r2SCAN on HSE06 geometries run on rutile SnO2, substitutional Y on the Sn site, charge 0, spin 1/2, about Cs symmetry, nucleus: O with 2 Sn at 2.14 to 2.15 Å and 1 Y at 2.38 Å, with the most spin finished: quadrupole coupling eQVzz/h of ¹⁷O = -8.55 MHz, net spin on the atom (in its Voronoi cell) = 0.631 electrons
r2SCAN+rVV10 on r2SCAN geometries run on an extra Sc atom in hydrogenated amorphous silicon nitride (SiN:H) with 20% H, charge +2, Fermi level at mid-gap, mean over cells' lowest sites (remark: not checked against measurements; the glass is a bond-switching model; the guest binds to a flaw of the glass in some cells) finished: solution energy (against bulk Sc) = -0.23 eV, solution energy (against a free Sc atom) = -4.42 eV
rev-vdW-DF2 run on amorphous SiO2 with 4.1 OH per nm², band of the N-C stretch of CH3 bonded to N (mixed with the N-C stretch of CH2 bonded to C and N; the higher in wavenumber of 2 such; one mode per cell) at the reacting site before the step (O)2Hf(NEtMe)2* + H2O → (O)2Hf(NEtMe)(OH)* + HNEtMe (earlier: Hf(NEtMe)4 binds at O-H and loses NEtMe as HNEtMe, then the grafted group loses NEtMe as HNEtMe to another O-H), 1.5 nm² cell (remark: one small patch, and a learned potential made the glass) finished: mean length of the stretching bonds = 1.455 Å
harmonic transition-state theory on r2SCAN+rVV10//rev-vdW-DF2 run on F atom transfer from adsorbed Al(C2H5)F2 to the Al-terminated NiAl(100) surface, leaving Al(C2H5)F* (remark: the same calculation in rev-vdW-DF2 missed its lab check on barriers) finished: log10 of the forward rate constant in s⁻¹ (200 °C) = 7.0, log10 of the forward rate constant in s⁻¹ (300 °C) = 8.1, log10 of the forward rate constant in s⁻¹ (400 °C) = 8.8, log10 of the backward rate constant in s⁻¹ (300 °C, per site at unit coverages) = 8.6, log10 of the reaction probability per collision from the gas (300 °C) = 0.0
HSE06 ΔSCF on r2SCAN+rVV10 geometries run on hydroxylated (0001) slab of hexagonal La2O3 (OH coverage: 10.0 nm⁻²), O atom (in C4H13N2OTi; bonded to H and Ti; accepting an H bond from O) of the adsorbed product of the step O-Ti(NMe2)3* + H2O → O-Ti(NMe2)2(OH)* + HNMe2 (earlier: Ti(NMe2)4 binds at O-H and loses NMe2 as HNMe2), adsorbed at a surface density of 0.83 × 10¹⁴ per cm² (remark: not checked against measurements; one of several forms of this termination; the surface is metastable, as it has a lower form; the product may have lower forms; a little less sure, as it converged slowly) finished: core-level O 1s binding-energy shift (relative to O bonded to 2 H in gaseous H2O) = -5.01 eV
LAK on r2SCAN geometries run on amorphous In-Ga oxide (In:Ga = 3:1), In atom (bonded to 6 O at 2.12 to 2.39 Å), defect-free, quenched sample 5 (remark: such values missed their lab check, which had only other elements; a learned potential made the glass; the sign means little, as η is near 1) finished: quadrupole coupling C_Q of ¹¹⁵In = 197 MHz
DFT (r2SCAN) run on amorphous indium gallium oxide with an atomic In:Ga ratio of 1:5, O atom (bonded to 2 In and 1 Ga; 2.96 Å from the defect) at an O vacancy (charge +2; the missing O was bonded to 3 Ga; nearest metals Ga at 2.1 Å, Ga at 2.5 Å, Ga at 2.8 Å, Ga at 3.1 Å and Ga at 3.2 Å) (remark: such values missed their lab check; a learned potential made the glass; the sign means little, as η is near 1) finished: quadrupole coupling C_Q of ¹⁷O = -4.54 MHz, field-gradient asymmetry η = 1
PW6B95-D3(BJ)//ωB97X-D3(BJ) run on reactant-side complex (gas-phase oxidative addition, RhCl(CO)2 + SiHCl3 → RhH(SiCl3)Cl(CO)2), multiplicity: singlet (remark: not checked against measurements) finished: enthalpy at 298 K relative to the separated reactants = -60.6 kJ/mol
HSE06 on r2SCAN geometries run on amorphous indium zinc oxide with an atomic In:Zn ratio of 5:1, H atom (neighbours In at 1.89 Å (which has 5 O), In at 1.98 Å (5 O), In at 2.00 Å (5 O); nearest O at 2.39 and 2.39 Å) at an O vacancy with one H 4.1 Å away (charge +1; as H on metal; the missing O was bonded to 4 In; the metals nearest to the vacant site are In at 2.2 Å, In at 2.3 Å, In at 2.5 Å, In at 2.7 Å and Zn at 2.9 Å) (remark: such values missed their lab check, which had only other elements; a learned potential made the glass) finished: quadrupole coupling C_Q of ²H = -0.044 MHz, field-gradient asymmetry η = 0.43
r2SCAN+rVV10 run on bare Ru(0001), band of the wag of CH2 bonded to C and Ru (one mode per cell) at the reacting site after the step Pt(MeCp)Me3 → C9H15Pt* + H* (Pt(MeCp)Me3 dissociates at a C-H bond of the ring's methyl), 1.0 nm² cell (remark: not checked against measurements; the product may have lower forms) finished: infrared intensity (per cell, field normal to the surface) = 2.8 km/mol
ωB97X-D3(BJ) run on gaseous SiH(CH3)(NH2)2 finished: dipole moment = 0.52 D
binary-encounter-Bethe (BEB) theory on G0W0 levels//ωB97X-D3(BJ) run on gaseous In(O2CH), name: (formato)indium (remark: this method missed its lab check) finished: peak total electron-impact ionization cross section = 9.61 Å²
PBEsol on HSE06 geometries run on wurtzite AlN [P63mc, No. 186], substitutional Be on the Al site neighboring substitutional Sc on the Al site, charge +1, spin 1, about C1 symmetry, nucleus: Al with 4 N at 1.86 to 1.89 Å, 1.89 Å from the atom with the most spin (remark: not a gapped ground state in this method) finished: quadrupole coupling eQVzz/h of ²⁷Al = 2.90 MHz, net spin on the atom (in its Voronoi cell) = 0.000 electrons
r2SCAN+rVV10 run on short-circuited Al(110)/Pca2_1-ZrO2(001)/Al(110) heterostructure, 8 cation planes thick, fcc Al strained to fit the film, abrupt single-domain model, polarization counted from cubic fluorite, polarized from bottom to top, with one O moved from the film's outermost layer into the electrode at the bottom interface, one per 80 Å², neutral cell, planes counted from the interface that the polarization points away from (remark: not checked against measurements; the electrode is strained by up to 6.5%; an electrode reconstructed) finished: defect-induced band shift relative to the Fermi level in cation plane 1 = -0.03 eV, defect-induced band shift relative to the Fermi level in cation plane 2 = -0.15 eV, defect-induced band shift relative to the Fermi level in cation plane 3 = -0.13 eV, defect-induced band shift relative to the Fermi level in cation plane 4 = -0.10 eV, defect-induced band shift relative to the Fermi level in cation plane 5 = -0.08 eV, defect-induced band shift relative to the Fermi level in cation plane 6 = -0.06 eV
ωB97X-D3(BJ) run on TS of the protolysis RuCl3F(g) + HF(g) → RuCl2F2(g) + HCl(g), on the singlet surface (remark: spin-contaminated) finished: Ru-Cl distance (breaking bond) = 2.46 Å, Ru-Cl Mayer bond order (breaking bond) = 0.58, H-F distance (breaking bond) = 1.25 Å, H-F Mayer bond order (breaking bond) = 0.33, Ru-F distance (forming bond) = 2.00 Å, Ru-F Mayer bond order (forming bond) = 0.50
rev-vdW-DF2 run on hydroxylated α-Al2O3(0001), with 15.3 bridging OH per nm², ordered monolayer of the silanetriol C6H7F9O3Si (O-H* + R-Si(OH)3 → O-Si(OH)2R* + H2O, R = 1H,1H,2H,2H-perfluorohexyl), 2.56 molecules per nm², 1 per cell (remark: this kind of calculation missed its lab check; the silanes aren't cross-linked) finished: monolayer thickness (from the uncoated surface's top atom to the molecules', not counting H) = 8.4 Å
PBE0-D3(BJ)//ωB97X-D3(BJ) run on vapor-phase conversion of Rh(CH2CHCH2)(CO)2 and N2O to RhO(CH2CHCH2)(CO)2 and N2 via oxygen transfer (remark: the same calculation in ωB97M-V missed its lab check on transition metals' reaction enthalpies; a species has a lower, rearranged form) finished: reaction enthalpy at 298 K = 69.5 kJ/mol
DD-PBE0 on HSE06 geometries run on bixbyite In2O3, substitutional Hf on the In site neighboring substitutional Mg on the In site, charge +1, spin 1/2, on the In site with 6 O at a mean 2.18 Å and the In site with 6 O at a mean 2.19 Å, about C1 symmetry, nucleus: In with 6 O at 2.13 to 2.19 Å, 2.19 Å from the atom with the most spin (remark: the isotropic part lacks core polarization) finished: isotropic ¹¹⁵In hyperfine coupling a = -159 MHz, axial ¹¹⁵In hyperfine coupling b (A∥ = a + 2b) = -4.02 MHz
RPBE at r2SCAN's lattice run on sinoite (Si2N2O), substitutional F on the O site neighboring substitutional P on the Si site, defect charge 0, C1 point symmetry finished: bond length F-Si (at the defect) = 1.599 Å
DFT (r2SCAN) run on In-Ga-Zn oxide (amorphous, 2:3:1 metal atomic ratio), O atom (bonded to 2 Ga and 1 Zn; 3.76 Å from the defect) at interstitial H (charge -1; as a hydroxyl; nearest metals Zn at 2.3 Å, Zn at 2.4 Å, In at 2.6 Å, Ga at 2.6 Å and Ga at 2.7 Å) (remark: such values missed their lab check; a learned potential made the glass; metals trap two of the electrons, and in HSE06 such forms are almost never as stable as charge +1; includes a lasting rearrangement of the glass; the sign means little, as η is near 1) finished: quadrupole coupling C_Q of ¹⁷O = 6.12 MHz, field-gradient asymmetry η = 0.90
r2SCAN molecular dynamics run on Si(111)-H (one H per top Si atom) with Cl substituted for H at 5.2 nm⁻², one impact of a neutral 25 eV Ar atom, normal-incidence trajectory, lateral offset 1.16 Å from Cl (2.0 Å above top) and 1.16 Å from Si (0.1 Å below top), T = 0 K (remark: not checked against measurements; one trajectory, not a mean) finished: kinetic energy of the reflected Ar = 2.02 eV, share of its energy that the reflected Ar keeps = 8.1 %, kinetic energy of the Cl ejected from the front = 1.22 eV, exit angle of the Cl ejected from the front (from the normal) = 25 degrees, exit angle of the reflected Ar (from the normal) = 27 degrees, scattering angle of the reflected Ar (from its incident direction) = 153 degrees
PBEsol + non-self-consistent spin-orbit coupling on rescaled r2SCAN geometries run on PtSi [Pnma], free-standing 1.17 nm diameter [100] nanowire, 40 atoms per repeat, as Pt20Si20 (remark: partly reconstructed from the ideal cut) finished: density of states at the Fermi level = 0.420 states/(eV atom)
r2SCAN with HSE06 band edges run on ordered Mg0.25Zn0.75Se [P-43m, No. 215], interstitial Pt atom, ordered alloy, chemical potentials referenced to the elemental phases (remark: a lower state may be missing; not checked against measurements) finished: formation energy with Fermi level in mid gap = 1.97 eV, most stable charge with Fermi level in mid gap = 0.00 e
hybrid DFT (HSE06) run on ordered Hf0.5Zr0.5O2 [P-1, No. 2], substitutional Ba on the Hf site, atomically ordered alloy (remark: the host's gap may be too narrow) finished: transition level above valence band (0/-2) = 1.57 eV, transition level below conduction band (0/-2) = 3.88 eV
DFT (r2SCAN) run on amorphous In-Ga oxide (In:Ga = 2:1), O atom (bonded to 1 In and 2 Ga; 2.32 Å from the defect) at interstitial H (charge -1; as a hydroxyl; nearest metals In at 2.4 Å, Ga at 2.4 Å, In at 2.6 Å, In at 2.6 Å and In at 3.1 Å) (remark: such values missed their lab check; a learned potential made the glass; metals trap two of the electrons, and in HSE06 such forms are almost never as stable as charge +1; includes a lasting rearrangement of the glass) finished: quadrupole coupling C_Q of ¹⁷O = 5.89 MHz, field-gradient asymmetry η = 0.26
RPBE on r2SCAN geometries run on OsAl [Pm-3m], Be on Os's site (remark: not checked against measurements) finished: solution energy (against bulk Be and bulk Os) = 0.70 eV
HSE06 on r2SCAN geometries run on AlP (F-43m) with Mg on 3.12% of the Al sites (7.6×10²⁰ cm⁻³), periodic array of neutral dopants, at the undoped r2SCAN lattice, no spin-orbit coupling (remark: this method missed its lab check) finished: optical effective mass of the holes = 0.652 m_e, unscreened plasma energy = 1.27 eV
r2SCAN on r2SCAN+rVV10 geometries run on amorphous carbon-doped silicon oxide (SiCOH) with a methyl/Si molar ratio of unity (represented by Si22C22O33H66), reaction Si-CH3 + H2S → Si-SH + CH4 of one molecule with one Si-CH3 bond, representative 1.84 Å Si–C bond, attacked Si with O at 1.63, 1.63, 1.63 Å and C at 1.84 Å, leaving C bonded to 3 H and 1 Si, angles to the bond 111°, 111°, 111° (remark: barely checked against measurements; the glass is a bond-switching model; probably about 0.2 eV too low, to judge by coupled cluster on molecules) finished: transition-state energy (relative to the free gas and the empty glass) = 2.65 eV, activation barrier (from the molecule's lowest state beside the bond) = 2.44 eV
detailed balance with unit sticking on rev-vdW-DF2 run on AlH2(C5H7O2) at the Al/Ru-terminated RuAl (110) surface, acac: acetylacetonate (remark: this method missed its lab check on binding energies) finished: log10 of the desorption rate constant in s⁻¹ (200 °C) = -21.6, log10 of the desorption rate constant in s⁻¹ (300 °C) = -14.7, log10 of the desorption rate constant in s⁻¹ (400 °C) = -10.0
DFT (r2SCAN) run on wurtzite GaN [P63mc], Mg on Ga's site next to Si on Ga's site, charge 0, C1 symmetry, local vibrational mode: the 8th highest of 9, in a phonon gap finished: angle of the motion from the c axis (for the defect's Si) = 86 degrees
ωB97M-V//ωB97X-D3(BJ) run on gaseous WCl5(OtBu), name: (tert-butoxo)pentachlorotungsten (remark: the ion is at best metastable) finished: change in the cation's energy on relaxing from the neutral's geometry = -1.03 eV
HSE06 ΔSCF on r2SCAN+rVV10 geometries run on bare Ge(100) p(2×2) surface with tilted dimers, C atom (in C9H17N2Zr; bonded to H, 2 C and Zr; one of 5 alike) of the adsorbed product of the step ZrCp(NMe2)3 → Zr(C5H5)(NMe2)2* + NMe2*, adsorbed at a surface density of 0.78 × 10¹⁴ per cm² (remark: its lab check passed, but had no case like this; the product may have lower forms; less sure, as electrons probably drifted into a level that the hole pulls down) finished: core-level C 1s binding energy (from the vacuum level of the adsorbate-free surface, calibrated to one measured line) = 290.04 eV